baddeleyite (zirconium(IV) oxide), strontium–nitrogen complex (Sr_Zr–N_O) by r2SCAN → association energy (N_O⁴⁺ + Sr_Zr¹⁻ → (N_O–Sr_Zr)³⁺, > 0 is attractive) 2.60 eV, association energy (N_O⁴⁺ + Sr_Zr²⁻ → (N_O–Sr_Zr)²⁺, > 0 is attractive) 2.42 eV, association energy (N_O¹⁺ + Sr_Zr²⁻ → (N_O–Sr_Zr)¹⁻, > 0 is attractive) 1.01 eV, association energy (N_O¹⁻ + Sr_Zr²⁻ → (N_O–Sr_Zr)³⁻, > 0 is attractive) -0.67 eV